## tetragonal Sc5PdIn4 in P4/mmm, No. 123, at the lattice parameters of Sc5PdGe4
HISS results
calculated band gap: 0.00 eV

## P3-type NaVS2, +2% [11-20] uniaxial strain
GGA-PBEsol results
remark: not the ground state
calculated band gap: 0.00 eV

## triclinic C16Cl8N2 in P-1, No. 2
DD-RSH-CAM results
calculated band gap: 2.82 eV

## C24H15F6O8PSe8 in P-1
HSE06+D3(BJ) results
calculated band gap: 0.15 eV